ordered HfSn0.25Ge0.25Si0.5O4 (space group P-4m2); LDA (remark: doubtful: it includes the strain energy of another functional's geometry); enthalpy of mixing ΔH_mix from the I-4m2 end members Hf2SnSiO8 and Hf2GeSiO8: 2.416 meV atom⁻¹